Q: What does HSE06 give for beta-aluminum titanate?
A: The computed minimum direct band gap is 5.100 eV, the harmonic average of the effective mass of holes over crystal directions is 0.975 m_0, the Voigt–Reuss–Hill shear modulus is 105.4 GPa, the E_VRH is 269.8 GPa, the ν_VRH is 0.280 and the longitudinal sound speed in the polycrystalline material is 9.608 km s⁻¹.
In experiments on it, the Young's modulus is 13 GPa and the Poisson's ratio is 0.2.

Task: estimate the WC result for Nb2Cu (space group #194) (pressure: 10 GPa).
Answer: density of states N(E) averaged over approximately EF ± 0.2 eV 0.876 states/eV per atom

Q: What does HSE06+D3(BJ) give for S (space group Pnnm) (at 1.5 GPa)?
A: The computed energy gap is 2.9 eV.
When S (native sulfur, Fddd) at ambient pressure is measured, the band gap is 2.6 eV (approximate).

Q: What does LDA give for GaAlSb2 (space group #186)?
A: The density of states N(E) averaged over approximately EF ± 0.2 eV is 0.317 states/eV per atom.

Task: estimate the HSE06 result for GaInAl2N4 (space group C2/m) (-0.75% uniaxial strain along [001]).
Answer: maximum first-shell Al–neighbour separation r_max 2.132 angstrom and average transverse strain 0.172 %

Q: What does HSE06 give for ZrTaNi2Au2Al2 (space group P3m1)?
A: The density of states N(E) averaged over approximately EF ± 0.2 eV is 0.242 states/eV per atom.

Task: estimate the r2SCAN result for La4NiO8 (space group Cmmm) (remark: doubtful).
Answer: harmonic average of the effective mass of holes over crystal directions 3.111 m_0

Task: estimate the PET-OMAD-S (machine-learned potential) result for SrCaTe4 (space group #125).
Answer: cell volume per atom 32 Å^3/atom

Task: estimate the OFR2 result for Fe9Se8 (space group #225) (remark: doubtful).
Answer: density of states N(E) averaged over approximately EF ± 0.4 eV 0.927 states/eV per atom, spin polarisation near the Fermi level -39.22 % and largest on-site spin moment 2.045 Bohr magnetons

Q: What does r2SCAN give for Sc3YN2 (space group #194) (+2.4% isotropic strain within the (0001) plane)?
A: The density of states N(E) averaged over approximately EF ± 0.4 eV is 0.774 states/eV per atom, the energy relative to the unstrained structure is 15.36 meV per atom and the average in-plane stress (tensile positive) is 5.806 GPa.

Q: What does PET-OMat-S+D3(BJ) (machine-learned potential) give for Hf4Ni4TlInSb2 (space group I-4)?
A: The lowest optical phonon frequency at Γ (imaginary shown as negative) is 79.58 1/cm.

Task: estimate the PBEsol result for VFe2Pd6 (space group #69) ([001] axis strained uniaxially by -2%) (remark: doubtful).
Answer: cell volume per atom 14 Å^3/atom

Q: What does LDA give for RuInF6 (space group #166) (remark: not the ground state; doubtful)?
A: The E_form is -2.0 eV atom⁻¹.

Q: What does SevenNet-0 (machine-learned potential) give for Sn3Bi (space group #122) (remark: without LO-TO splitting)?
A: The ω_max(Γ) is 103 1/cm.

Q: What does r2SCAN give for monoclinic indium tantalate (+1% isotropic strain within the (001) plane)?
A: The CBM effective mass is 1.03 m_0.

Q: What does PET-OMat-S (machine-learned potential) give for ScGa5B2N8 (space group #156)?
A: The lowest optical phonon frequency at Γ (imaginary shown as negative) is -143.1 1/cm.

Task: estimate the PBEsol result for Nd4InTe2S (space group #139) (at the lattice parameters of La4InTe2S).
Answer: net spin moment 1.8 μ_B/atom

Task: estimate the r2SCAN result for VCo (space group #129).
Answer: cell volume per atom 12 Å^3/atom

Task: estimate the rVV10 result for carbon dioxide (space group #136) (pressure: 1.5 GPa) (remark: doubtful: two programs disagree under rVV10).
Answer: harmonic average of the effective mass of holes over crystal directions 2.557 m_0

Q: What does MACE-MPA-0 (machine-learned potential) give for nickel niobate (space group #113)?
A: The lowest optical phonon frequency at Γ (imaginary shown as negative) is -77.19 1/cm.

Q: What does PBEsol give for gallium(III) telluride (space group #44)?
A: The bulk modulus K is 28 GPa.

Q: What does r2SCAN give for Sn3Ge12Si (space group R3m) (-0.8% biaxial strain in the (0001) plane)?
A: The a is 4.102 angstrom, the c-axis length is 81.03 angstrom, the ρ_calc is 5.298 g/cc, the average nearest-neighbor distance is 2.483 angstrom, the minimum first-shell coordination distance d_min of Si is 2.397 angstrom and the maximum first-shell Si–neighbour separation r_max is 2.548 angstrom.

Q: What does rev-vdW-DF2 give for 1T'-tantalum ditelluride (space group #12) (+3% isotropic strain within the (100) plane)?
A: The density of states N(E) averaged over approximately EF ± 0.2 eV is 0.404 states/eV per atom, the energy relative to the unstrained structure is 9.460 meV per atom and the average in-plane stress (tensile positive) is 1.776 GPa.

Q: What does r2SCAN give for ZnY2Pd3 (space group P4/mmm) (on the lattice of MgY2Pd3)?
A: The average nearest-neighbor distance is 2.899 angstrom and the mean bond length between the Zn site and its 8 nearest neighbours is 2.781 angstrom.

Q: What does r2SCAN give for In3Ga2N2Sb3 (space group #5)?
A: The ρ_calc is 6.217 g/cc, the average nearest-neighbor distance is 2.245 angstrom, the a is 12.66 angstrom, the cell length b is 5.779 angstrom, the c-axis length is 8.881 angstrom and the lattice angle β of the conventional cell is 133.8 degrees.

Task: estimate the HSE06 result for Ca3NiMnO6 (space group #167) (-2.4% isotropic strain within the (11-20) plane) (remark: not the ground state).
Answer: net spin moment 0.5 μ_B/atom

Q: What does r²SCAN+rVV10 give for Ge4SeTe3 (space group Pmc21) (-1.5% biaxial strain in the (001) plane)?
A: The cell volume per atom is 25 Å^3/atom.

Task: estimate the LDA result for Au6InSn (space group #69).
Answer: density of states N(E) averaged over approximately EF ± 0.4 eV 0.328 states/eV per atom

Q: What does r2SCAN give for Nb3MoRu2 (space group #123) ([001] axis strained uniaxially by -0.75%)?
A: The power reflection coefficient at 589 nm is 64.31 %, the refractive index n (λ = 589 nm) is 4.439, the 589 nm extinction coefficient is 4.490, the refractive index n (λ = 193 nm) is 1.003 and the 193 nm extinction coefficient is 3.146.

Q: What does HSE06 give for Ba2FeCu3Ga10 (space group #8) (pressure: 5 GPa)?
A: The density of states N(E) averaged over approximately EF ± 0.4 eV is 0.252 states/eV per atom.

Q: What does HSE06 give for Fe2Pd2Ni5 (space group #12) (-1.5% isotropic strain within the (010) plane)?
A: The density of states N(E) averaged over approximately EF ± 0.2 eV is 0.315 states/eV per atom, the spin polarisation near the Fermi level is -35.97 % and the largest on-site spin moment is 3.446 Bohr magnetons.

Task: estimate the r²SCAN+D3(BJ) result for nitrogen (space group #71) (pressure: 4.5 GPa).
Answer: median energy of optical excitations 10.99 eV